Formula, Functional, Electron barrier from the first layer into the second [eV], Hole barrier from the first layer into the second [eV], Calculated first layer's gap [eV], Calculated second layer's gap [eV]
In0.125Ga0.875As0.8125P0.1875/Al0.6875Ga0.3125As0.875P0.125 on GaAs(001), HSE06 with spin–orbit coupling, 0.258, 0.389, 1.302, 1.949